Calculated properties

Fr2TlScCl6 [Fm-3m]; r2SCAN+SOC; electron effective mass 1.41 electron masses
LaLu₃S₈ [P1]; vdW-DF2; formation energy -1.91 eV per atom
Al₂B₃P₄As [R3m]; DFT-LDA; calculated smallest direct gap 1.442 eV
GaAlSSe₂ [Cc], -3% biaxial strain in the (001) plane; HSE06 hybrid DFT; longest distance from Al to its first shell of neighbours 2.430 Å; strain normal to the (001) plane 0.812 %
Zr₄Mo [C2/m], on the lattice of Ta4Mo; vdW-DF-C09; calculated band gap 0.00 eV
Ba₄N₂HCl [R3̄m]; DFT (PBEsol); formation energy -1.01 eV per atom
TaNi [P4/nmm]; r2SCAN meta-GGA; resistivity times mean free path, ρλ (in the basal plane) 9.308 10⁻¹⁶ Ω m²; resistivity times mean free path, ρλ (along c) 14.83 10⁻¹⁶ Ω m²
TlAlS₂ [I4/mcm]; DFT (PBEsol); volume 23.9 Å³ per atom